Computed values

With DFT (r2SCAN), we obtain for Cs2CuBi (Cmcm) (remark: with spin-orbit coupling) an E_hull (compound itself excluded from the hull) of 92 meV/atom.
Calculations on La3Ge2 (R-3) with DFT (r2SCAN) yield an E_hull (compound itself excluded from the hull) of 50 meV/atom and a DOS at the Fermi level of 0.40 per eV per atom.
Calculations on Sc2AlSbS6 (R-3) with r2SCAN+rVV10 yield an E_hull (compound itself excluded from the hull) of 93 meV/atom.
With DFT (r2SCAN), we obtain for Mg2GaGe2P5 (C2221) an E_hull (compound itself excluded from the hull) of 19 meV/atom.
Calculations on La2WO6 (P-3) with r2SCAN+U yield an E_hull (compound itself excluded from the hull) of -46 meV/atom.
With r2SCAN+U, we obtain for CrMoO4 (I41md) an E_hull (compound itself excluded from the hull) of -12 meV/atom.
Calculations on Zr3N4 (C2/m) with DFT (r2SCAN) yield an E_hull (compound itself excluded from the hull) of 14 meV/atom.
With DFT (r2SCAN), we obtain for Ir2CuB (P63/mmc) an E_hull (compound itself excluded from the hull) of 24 meV/atom and a DOS at the Fermi level of 0.38 per eV per atom.
Calculations on ThAl4C4 (I4/m) with DFT (r2SCAN) yield an E_hull (compound itself excluded from the hull) of -28 meV/atom.
Calculations on Ba2Zr3Ir7Pt2Al5 (Amm2) with DFT (r2SCAN) yield an E_hull (compound itself excluded from the hull) of 48 meV/atom and a DOS at the Fermi level of 0.35 per eV per atom.
With r2SCAN+rVV10, we obtain for Cs2HgCd2Te4 (Ibam) an E_hull (compound itself excluded from the hull) of 3 meV/atom.
Calculations on Sc3Hf3Hg2PbB8N (P3m1) with DFT (r2SCAN) (remark: with spin-orbit coupling) yield an E_hull (compound itself excluded from the hull) of 93 meV/atom.
Calculations on V11S21 (R-3) with DFT (r2SCAN) yield an E_hull (compound itself excluded from the hull) of 25 meV/atom.
With r2SCAN+D4, we obtain for TaSe2Br2 (C2/m) (remark: with spin-orbit coupling) an E_hull (compound itself excluded from the hull) of 53 meV/atom.
Calculations on ScGa3O6 (R-3) with DFT (r2SCAN) yield an E_hull (compound itself excluded from the hull) of 46 meV/atom.
Calculations on BaSr3Ga2Nb2O12 (P4/nmm) with DFT (r2SCAN) yield an E_hull (compound itself excluded from the hull) of 3 meV/atom.